First-principles data

Q: What does PBEsol+D3(BJ) give for the (010) surface of Ag2GeS2Te in Imm2 (5.9 Å film) (remark: doubtful: it includes the strain energy of another functional's geometry)?
A: The surface energy σ is 0.55 J/m^2.

Task: estimate the HISS result for a Co-on-Ni substitution (CoNi) in Al₈NiZr₂ in P4/mmm, tetragonal (substitution level 1/4).
Answer: density of electronic states g(E) within roughly 0.4 eV on either side of the Fermi level 0.284 states/eV per atom

Q: What does PET-OMat-S+D3(BJ) (machine-learned potential) give for CdHg₂MgTe₄ in R3m, rhombohedral?
A: The K_0 is 39 GPa.

Task: estimate the r²SCAN result for a Si-on-Al substitution (SiAl) (site 6 of 6) in Al₂PSb in Cm, monoclinic (substitution level 1/18).
Answer: lattice constant a 13.55 Å, unit-cell parameter b 4.119 Å, c-axis length 11.59 Å, mean dopant-site bond length (CN = 4) 2.436 Å and change in cell volume per atom -0.947 %